Q: What does r2SCAN give for GB self-diffusion in fcc-Al along the Σ9(114)[1-10] STGB (remark: this method missed its lab check)?
A: The formation energy of the Al vacancy is 0.55 eV and the formation energy of the Al self-interstitial is 0.61 eV.

Q: What does harmonic transition-state theory on r2SCAN+rVV10//rev-vdW-DF2 give for the reaction Al(CH3)ClF* → Al(CH3)Cl* + F* on Al-terminated Al3Ti(110) (remark: the same calculation in rev-vdW-DF2 missed its lab check on barriers)?
A: The log10 of the forward rate constant in s⁻¹ (200 °C) is 6.0, the log10 of the forward rate constant in s⁻¹ (300 °C) is 7.2, the log10 of the forward rate constant in s⁻¹ (400 °C) is 8.0, the log10 of the backward rate constant in s⁻¹ (300 °C, per site at unit coverages) is 10.9 and the log10 of the reaction probability per collision from the gas (300 °C) is 0.0.

Q: What does PBEsol + Boltzmann transport with a constant mean free path give for Li2Ga (Cmcm) (structure optimized with r2SCAN, axes chosen so that b > a > c) (remark: the same calculation in r2SCAN missed its lab check)?
A: The apparent carrier density from the size of the mean Hall coefficient at 295 K is 4.17 ×10²² cm⁻³ and the Hall mobility at 295 K per nm of mean free path is 0.985 cm²/(V s).

Q: What does r2SCAN+rVV10 give for a surface W atom (bonded to 10 W, and to N, C and Mo of the adsorbate; 0.1 Å above the adsorbate-free surface's top heavy atom) beside reacted Mo(NMe2)4 (split into C8H22MoN4 (on W) and 2 × H (on W)) on bare W(110) (coverage 0.88 per nm²) (remark: other products may be lower)?
A: The shortest bond length W-W is 2.74 Å, the longest bond length W-W is 3.25 Å, the bond length W-N (to the adsorbate) is 2.14 Å, the bond length W-C (to the adsorbate) is 2.48 Å and the bond length W-Mo (to the adsorbate) is 2.60 Å.

Task: estimate the unimolecular rate theory on ωB97M(2)//PBE0-D3(BJ) result for gaseous SiCl3OCH(CH2N(CH3)2)(CH3) (10 Pa in 100 Pa N2) (remark: the same calculation in ωB97M-V missed its lab check on main-group rates; faster routes may be missing).
Answer: log10 of the total one-step unimolecular decomposition rate in s⁻¹ (100 °C) -18.4, log10 of the total one-step unimolecular decomposition rate in s⁻¹ (200 °C) -11.4, log10 of the total one-step unimolecular decomposition rate in s⁻¹ (300 °C) -6.9, log10 of the total one-step unimolecular decomposition rate in s⁻¹ (400 °C) -3.7 and temperature at which the total one-step unimolecular decomposition rate reaches 0.01 s⁻¹ 465 °C

Q: What does HSE06 give for V_O–S complex near the a-HfO2/a-In3GaZn2O8 interface (at a depth of 0.1 Å in amorphous HfO2 from interface 1) (remark: one site in one model; a metastable level; the glass itself may hold the carrier; this method missed its lab check)?
A: The transition level above valence band of amorphous In3GaZn2O8 (+1/0) is 0.92 eV.

Q: What does RPBE give for rhodium cluster containing 2 atoms, supported on copper(111) (most stable configuration found, no reaction with the surface) (remark: the same calculation in r2SCAN+rVV10 missed its lab check)?
A: The binding energy per atom against isolated adatoms (positive if bound) is 0.45 eV, the energy to detach one atom as an isolated adatom is 0.91 eV, the energy per atom relative to the bulk metal is 1.55 eV and the binding energy per atom against free atoms (positive if bound) is 3.43 eV.

Q: What does RPBE on r2SCAN geometries give for Al diffusing by the vacancy mechanism in TaC (Fm-3m) (occupying the C lattice site, associated with a missing C atom) (remark: not checked against measurements)?
A: The solute-vacancy binding energy (positive if they attract) is 0.13 eV.

Task: estimate the LAK result for NaPd3O4 (Pm-3n) (structure optimized with r2SCAN).
Answer: ballistic conductance per area (across the (001) plane) 0.309 ×10¹⁵ S/m², ballistic conductance per area (across the (110) plane) 0.344 ×10¹⁵ S/m² and ballistic conductance per area (across the (111) plane) 0.366 ×10¹⁵ S/m²

Q: What does r2SCAN with a full core hole give for an O atom (neighbours Zn at 1.89 Å (which has 4 O), Zn at 1.99 Å (5 O), In at 2.15 Å (5 O), In at 2.39 Å (4 O); 3.57 Å from the defect) at an O vacancy (charge 0; the missing O was bonded to 2 In and 1 Ga; nearest metals In at 1.7 Å, In at 1.9 Å, Ga at 2.3 Å, In at 3.3 Å and In at 3.7 Å) in a-In–Ga–Zn–O with cation ratio In:Ga:Zn = 3:1:2 (broadened by 1 eV, energy scale aligned to the experimental peak of ZnO) (remark: not checked against measurements; a learned potential made the glass; it may ionize in a larger cell)?
A: The peak cross-section of the O K-edge absorption (1st of 3 peaks) is 1.18 Mb, the peak cross-section of the O K-edge absorption (2nd of 3 peaks) is 0.56 Mb and the peak cross-section of the O K-edge absorption (3rd of 3 peaks) is 0.57 Mb.

Q: What does r2SCAN give for an O vacancy holding one H in amorphous In-Ga-Zn oxide (In:Ga:Zn = 1:1:2) (charge -1, with H bonded to Ga at 1.69 Å, Zn at 1.72 Å, and 2.44 Å from the nearest O) (remark: a learned potential made the glass; this method's wavenumbers just missed their lab check)?
A: The highest harmonic wavenumber of H is 1592 cm-1 and the Bader charge of H is -0.46 e.

Task: estimate the HSE06 on r2SCAN geometries result for 3C-SiC (F-43m) containing 1.8×10²¹ cm⁻³ of substitutional N_Si (3.7% of the Si sublattice) (neutral dopants in a periodic supercell, lattice constants fixed at the undoped r2SCAN values, 3m site symmetry, without SOC) (remark: not checked against measurements).
Answer: theoretical band gap of the undoped host 2.224 eV and theoretical gap between the doped cell's filled and empty bands (at the sampled k-points) 0.827 eV

Q: What does LAK on r2SCAN geometries give for an O atom (bonded to 1 In and 2 Ga; 3.49 Å from the defect) at an O vacancy holding one H (charge -1; as H on metal; the missing O was bonded to 1 In and 2 Zn; nearest metals Zn at 1.9 Å, In at 2.2 Å, Zn at 2.4 Å, Ga at 3.0 Å and Zn at 3.5 Å) in amorphous InGaZnO4 (remark: such values missed their lab check; a learned potential made the glass; metals trap two of the electrons, and in HSE06 such forms are almost never as stable as charge +1)?
A: The quadrupole coupling C_Q of ¹⁷O is 3.39 MHz.

Task: estimate the rev-vdW-DF2 result for CO2 adsorbed on θ-CuAl2(001) with Al termination (remark: this method missed its lab check on binding energies).
Answer: harmonic free energy of adsorption at 10 Pa (200 °C) -0.24 eV, harmonic free energy of adsorption at 10 Pa (300 °C) 0.01 eV and harmonic free energy of adsorption at 10 Pa (400 °C) 0.26 eV

Q: What does LAK give for β-TiCu4 (crystal structure from r2SCAN, cell edges b, a, c in order of increasing length)?
A: The mean Fermi velocity is 3.68 ×10⁵ m/s.

Q: What does rev-vdW-DF2//r2SCAN+rVV10 give for SiMe3(NMe2) adsorbed on bare α-quartz SiO2(0001), closed by siloxane bridges (associative (non-dissociative) adsorption at 0.70 nm⁻²) (remark: not checked against measurements)?
A: The adsorption energy (negative if bound) is -0.47 eV.

Q: What does ωB97X-D3(BJ) give for gaseous MgMe(OH) (name: hydroxo(methyl)magnesium)?
A: The Hirshfeld charge on the Mg atom is 0.70 e, the Hirshfeld charge on the methyl ligand is -0.30 e and the Hirshfeld charge on the hydroxo ligand is -0.39 e.

Task: estimate the r2SCAN-D4//ωB97X-D3(BJ) result for the EI fragmentation Ru(CO)2(N2) + e⁻ → [N2]⁺ + Ru(CO)2 + 2e⁻ (gas phase) (remark: not checked against measurements).
Answer: thermochemical threshold energy at 0 K 16.56 eV

Task: estimate the ωB97X-D3(BJ) result for gas-phase protolytic ligand exchange between TiCl4 and (CH3)3CNH2 forming Ti((CH3)3CNH)Cl3 and HCl.
Answer: reaction entropy at 298 K and 1 bar -8.1 J/(mol K) and zero-point contribution to the reaction enthalpy -13.6 kJ/mol

Q: What does r2SCAN give for YOsB2 (Pnma) (crystal structure from r2SCAN, cell edges b, a, c in order of increasing length)?
A: The product ρλ of resistivity and mean free path (constant mean free path, along a) is 27.1 ×10⁻¹⁶ Ω m², the product ρλ of resistivity and mean free path (constant mean free path, along b) is 33.4 ×10⁻¹⁶ Ω m², the product ρλ of resistivity and mean free path (constant mean free path, along c) is 39.2 ×10⁻¹⁶ Ω m² and the product ρλ of resistivity and mean free path (constant mean free path, from the conductivity's mean over directions) is 32.5 ×10⁻¹⁶ Ω m².

Q: What does rev-vdW-DF2 give for F adsorbed on free-standing monolayer 1T-HfS2 (remark: depends on the cell's size; the same atoms are lower as another defect; one charge is never the lowest in HSE06 (negative U); such values missed their lab check)?
A: The transition level above valence band (+1/0) is -0.51 eV, the transition level below conduction band (+1/0) is 1.73 eV and the transition level relative to the vacuum level (+1/0) is -7.03 eV.

Q: What does RPBE give for L10 PtZn (P4/mmm) (remark: not checked against measurements)?
A: The squared Drude plasma energy (along a) is 42.1 eV² and the squared Drude plasma energy (along c) is 71.1 eV².

Q: What does r2SCAN-D4//ωB97X-D3(BJ) give for the gas-phase dissociative electron attachment e⁻ + Ga(vinyl)2 → Ga(vinyl)⁻ + C2H3 (remark: not checked against measurements)?
A: The thermochemical threshold energy at 0 K is 1.47 eV.

Q: What does LDA give for polar orthorhombic (Pca21) Hf0.5Zr0.5O2 with S on 3.12% of the anion sites (zero external stress, one Hf16Zr16O62S2 SQS supercell, one domain, index 1 for the long axis and 3 for the polar axis, pointing along P relative to fluorite) (remark: not checked against measurements)?
A: The elastic constant C11 is 401 GPa, the elastic constant C22 is 372 GPa, the elastic constant C33 is 350 GPa, the elastic constant C23 is 134 GPa, the elastic constant C13 is 126 GPa and the elastic constant C12 is 179 GPa.